r2SCAN, from the optical spectrum run on La4Ti2W7O27 [Cmmm], wavelength: 633, thickness: 10 finished: intraband plasma frequency = 3.39 eV
r2SCAN, from the optical spectrum run on damiaoite (PtIn2) finished: intraband plasma frequency = 7.96 eV
r2SCAN, from the optical spectrum run on MgReC2 [P63/mmc], wavelength: 633, thickness: 10 finished: intraband plasma frequency = 4.07 eV
r2SCAN, from the optical spectrum run on BaAl4 [I4/mmm] finished: intraband plasma frequency = 3.95 eV
r2SCAN, from the optical spectrum run on TiNiPt2 [P4/mmm], wavelength: 633, thickness: 10 finished: intraband plasma frequency = 2.59 eV
r2SCAN+rVV10, from the optical spectrum run on Na2PdSn [F-43m] finished: intraband plasma frequency = 5.99 eV
r2SCAN, from the optical spectrum run on ordered Hf0.5Zr0.5N [R-3m], wavelength: 633, thickness: 10 finished: intraband plasma frequency = 3.12 eV
r2SCAN, from the optical spectrum run on ZnSn3O6 [Ia-3] finished: intraband plasma frequency = 2.19 eV
r2SCAN+D4, from the optical spectrum run on Ti3Se4 [P63/m] finished: intraband plasma frequency = 1.63 eV
r2SCAN, from the optical spectrum run on Y3Sc4Se8 [R-3m] finished: intraband plasma frequency = 4.04 eV
r2SCAN, from the optical spectrum run on Hf31C16N16 [R3m], wavelength: 633, thickness: 10 finished: intraband plasma frequency = 5.00 eV
r2SCAN, from the optical spectrum run on Y2BiGaO5 [P-6m2] finished: intraband plasma frequency = 4.08 eV